DFT results

HSE06 predicts that oxygen vacancy (V_O) close to the interface between amorphous La₂O₃ and amorphous HfO₂ (4.5 Å from interface 2 in a-La₂O₃, coordinated by 4 La) (remark: one site in one model; not converged with the cell's size; a lower structure may be missing; this method missed its lab check) has a trap energy ET − EV for the +2/+1 transition, with respect to the a-La₂O₃ valence band of 3.18 eV, a trap depth below the conduction band of amorphous La₂O₃, +2/+1 transition of 1.54 eV, a trap energy ET − EV for the +2/+1 transition, with respect to the a-HfO₂ valence band of 3.90 eV and a trap depth below the conduction band of amorphous HfO₂, +2/+1 transition of 1.66 eV.

r²SCAN predicts that O vacancy with added H near the amorphous La₂O₃/amorphous SiO₂ interface (6.1 Å deep in a-La₂O₃, measured from interface 1) (remark: one site in one model; a metastable level in HSE06; the passivant doesn't stay bonded at the defect; its depth differs with its charge; the same calculation in HSE06 missed its lab check) has a trap energy ET − EV for the +3/+2 transition, with respect to the a-La₂O₃ valence band of 2.69 eV.